DFT-PBEsol run on Cu3AsS4 (space group P-43m), neutral Zn interstitial, 32-atom cell (remark: doubtful: a label or description may not fit the structure that was computed) finished: maximum host-atom displacement Δr_max = 2.585 angstrom
DFT-r2SCAN run on Mg3ScRu2Ir2Zn4 (space group #8) finished: average distance between Mg and its 12 nearest neighbours = 2.808 angstrom, average distance between Sc and its 12 nearest neighbours = 2.825 angstrom
DFT (LDA) run on CoGe (space group Pnma), (001) surface, 6.0 Å film finished: mean density of states in a window of roughly ±0.2 eV centred on E_F = 0.743 states/eV per atom
DFT-PBEsol run on Cd3HgS3Se (space group #38), neutral Cd on the Hg site (CdHg), supercell of 32 atoms finished: calculated largest E_g near the Fermi energy = 0.448 eV, calculated gap between the highest occupied and lowest unoccupied levels = 0.448 eV
DFT-PBEsol run on Sc6Cu5Zn (space group #65), (0 1 0) face, 20.5 Å thick finished: surface energy = 1.4 J/m2
r2SCAN+D3(BJ) run on ScZn2BiO6 (space group R3), Cu substituting for Zn (site 2 of 2), 1 in 8 (remark: doubtful: it includes the strain energy of another functional's geometry) finished: energy of substitution = 2.5 eV
DFT-PBEsol run on MnFe3Co2 (space group #65) finished: mean density of states in a window of roughly ±0.2 eV centred on E_F = 0.784 states/eV per atom, degree of spin polarisation around E_F = 48.30 %, isotropic shear modulus μ (Hill approximation) = 108.2 GPa, Hill Young's modulus E_H = 279.5 GPa, maximum site-projected spin moment = 2.664 μ_B, Poisson's ratio (Hill) = 0.292
DFT-PBEsol run on Ba2GeO2Te2 (space group #11), (0 1 0) face, 6.4 Å thick finished: surface energy = 0.2 J/m2
DFT (LDA) run on CrPS3Te (space group #12), 2D slab, number of layers: 1 (remark: doubtful: it includes the strain energy of another functional's geometry) finished: ΔE_f = -0.3 eV per atom
r2SCAN+SOC run on YSc2In3N6 (space group #25) finished: calculated largest E_g near the Fermi energy = 1.702 eV, calculated gap between the highest occupied and lowest unoccupied levels = 1.702 eV
mBEEF run on SmTlSe2 (space group R-3m) finished: mean density of states in a window of roughly ±0.2 eV centred on E_F = 0.793 states/eV per atom, mean magnitude of the group velocity on the Fermi surface = 1.423 10⁵ m/s, degree of spin polarisation around E_F = 85.04 %, maximum site-projected spin moment = 5.260 μ_B
DFT-PBEsol run on UFeSi (space group Pnma), neutral Fe vacancy, 24-atom cell finished: average outward movement of the atoms coordinating the defect site = -0.023 angstrom, maximum host-atom displacement Δr_max = 0.278 angstrom
DFT-HSE06 run on Sc3Pd2Al3Ga (space group #174) (remark: doubtful: the cell and its end members may not have kept one structure) finished: excess enthalpy over a mechanical mixture of P-6 Sc3Pd2Ga4 and P-6 Sc3Pd2Al4 = -34.91 meV atom⁻¹
DFT-PBEsol run on Ta2Nb6AsP7 (space group Pm), neutral Ta-on-Nb antisite (site 2 of 6), 32-atom cell, from the pure elements finished: defect formation enthalpy ΔH_f = 0.2 eV
PET-OMat-S (machine-learned potential) run on ordered Cd0.75Hg0.25S (space group #1), neutral vacant Cd site (VCd) (site 4 of 6), vs. pure elements, 32 atoms/cell finished: defect formation enthalpy ΔH_f = 3.7 eV
DFT-r2SCAN run on In5Ga3P6As2 (space group Pm), neutral P vacancy (site 5 of 6), 32-atom cell (remark: doubtful) finished: net spin magnetisation per cell = 0.333 μ_B, maximum site-projected spin moment = 0.037 μ_B
DFT-r2SCAN run on ZnSnAsSb (space group #9), Hg on the Zn site (HgZn), substituted fraction x = 1/8 finished: energy of substitution = 0.7 eV
r2SCAN+D3(BJ) run on IrNi3Se8 (space group #164) finished: ΔE_f = -0.3 eV per atom
DFT-PBEsol run on ZrNbN (space group #129), (1 1 0) face, 9.3 Å thick finished: mean density of states in a window of roughly ±0.2 eV centred on E_F = 0.609 states/eV per atom
DFT-PBEsol run on Nb2BAs (space group #194) finished: lowest Γ-point phonon frequency excluding acoustic modes (imaginary reported as negative) = 127.0 cm⁻¹
DFT-PBEsol run on Ti4Ga5Sn (space group #83), (1 1 0) face, 13.4 Å thick finished: workfunction = 3.7 eV
DFT-r2SCAN run on Pt3Cu2In (space group #65), (0 1 0) face, 18.1 Å thick finished: workfunction = 4.8 eV
DFT-r2SCAN run on Sr2IrPt3Al4 (space group #115), neutral interstitial Ir (Ir(i)), supercell of 30 atoms finished: maximum host-atom displacement Δr_max = 2.454 angstrom
r2SCAN+D3(BJ) run on Y4RuCu2Zn (space group R-3m), (11-20) surface, 4.9 Å film finished: calculated energy band gap = 0.0 eV